DFT results

When the (110) surface of LiSc2Pt (space group Fm-3m) (6.9 Å film) is calculated with LDA, the D(E) averaged from about 0.2 eV below to about 0.2 eV above E_F is 1.236 states/eV per atom.
When the CuAu-type NaBi(110) surface (7.2 Å thick film) is calculated with PBE+D3, the D(E) averaged from about 0.2 eV below to about 0.2 eV above E_F is 0.860 states/eV per atom.
We ran r2SCAN+rVV10 on Ni substituting for Ti in cubic SrTiO3 (space group Pm-3m) (1 in 8) and found that its ΔE_sub is 8.24 eV.
When a neutral B-on-C antisite in CaTiB4C4 (space group P4/m) (40-atom cell) is calculated with PBEsol, the average outward breathing displacement of the defect's nearest neighbours is 0.063 angstrom and the largest displacement magnitude among host-lattice atoms is 0.133 angstrom.
When the vacancy-ordered double perovskite Rb2SnBr6(111) surface (12.3 Å thick film) is calculated with WC (remark: doubtful: it includes the strain energy of another functional's geometry), the surface energy per unit area is 0.10 J/m².
When substitutional Te on the As site (site 4 of 4) in In3GaAs4 (space group R3m, #160) (substituted fraction x = 1/16) is calculated with PET-MAD-S 1.6 (machine-learned potential), the ΔE_sub is -0.05 eV.
When the (101) surface of Ni3Zn2Al (space group P4/mmm) (10.7 Å film) is calculated with PBE, the work function Φ is 4.24 eV.
We ran PET-OMAD-S (machine-learned potential) on the wurtzite CuH(10-10) surface (12.2 Å thick film) and found that its surface energy per unit area is 0.46 J/m².